Formula & Symmetry & Case & Functional & Remark & Magnetization M [μ_B/atom] \\
\hline
hexagonal Co4Ni3(0001) surface & P6_3/m, No. 176 & 9.9 Å film & HSE & - & 1.51 \\
tetragonal Na3CoO2(1 0 0) surface & P4_2/mnm, No. 136 & 9.3 Å film & HISS & - & 0.33 \\
Ti2CoPd & P4/mmm & (110) surface, 5.9 Å film & r²SCAN+rVV10 & doubtful & 0.09 \\
IrNi3 & P4/mmm & (110) surface, 11.0 Å film & HISS & doubtful: the cells may be in different spin or electronic states, so their differences needn't come from the stated change & 1.03 \\